Formula  Space group  System  Functional  Remark  CBM effective mass [mₑ]  lab value
Ti2PtNiGe2  P-4m2  -  r²SCAN+rVV10  -  0.93  -
Hf3S4Se2  P-3m1  -  DFT-r2SCAN  -  0.65  -
Ba$_{2}$BiNbO$_{6}$  Amm2  -  DFT-PBEsol  doubtful  4.00  -
KSbS$_{2}$  C2/c  +3.38% shear, axes [001] and [010]  SCAN  -  0.49  -
Pb$_{2}$TiSnO$_{6}$  P4/mmm  -  DFT (LDA)  doubtful  0.68  -
BaSrZr$_{2}$O$_{6}$  P4/mmm  +5.4% shear, axes [100] and [001]  DFT-r2SCAN  -  0.50  -
ZnAl$_{6}$SiN$_{8}$  Pm  -  DFT-r2SCAN  -  0.30  -
Ruddlesden-Popper strontium orthostannate  I4/mmm  under biaxial strain of +1% in the (001) plane  DFT-PBEsol  -  0.35  -
TiSnS$_{4}$  I$\bar{4}$  -  DFT-r2SCAN  -  0.68  -
Al$_{2}$PAs  P3m1  in the unit cell of Ga$_{2}$PAs  DFT-PBE  -  0.41  -
Sn3SiO8  Pmmm  +1% biaxial strain in the (010) plane  DFT-PBE  -  0.18  -
SnGeSb$_{4}$Te$_{8}$  -  freestanding sheet  DFT-PBEsol  -  0.10  -
GaAlBP3  C2221  +3% shear strain between [010] and [001]  DFT-PBE  -  0.35  -
cubic double perovskite Ba$_{2}$BiSbO$_{6}$  -  -  DFT-r2SCAN  -  0.33  -
Al4P3As  R3m  -  DFT-PBEsol  -  0.32  -
boron phosphide  P$\bar{6}$m2  under biaxial strain of +1% in the (0001) plane  GFN1-xTB (tight binding)  doubtful  0.74  unstrained BP (zincblende, F-43m): electron mass 0.67 m_e (300 K)